First-principles data

Formula & Space group & Theory & Remark & Mixing energy relative to SrPdAuSi₂ and SrPdAuGe₂ in the I4̄m2 structure [meV atom⁻¹] \\
\hline
monoclinic Sr₂Pd₂Au₂SiGe₃ & C2, no. 5 & vdW-DF & doubtful: it includes the strain energy of another functional's geometry & -2.606 \\